Simulation summary

MoV4 (R-3m, no. 166), (0001) facet, 17.4 Å film / PET-MAD-S 1.6 (machine-learned potential) / surface formation energy: 3.28 J m⁻²
Nb2Ta2CN3 (P-3m1, no. 164), (11-20) facet, 7.7 Å film / HSE06 hybrid DFT (remark: doubtful: it includes the strain energy of another functional's geometry) / surface formation energy: 2.58 J m⁻²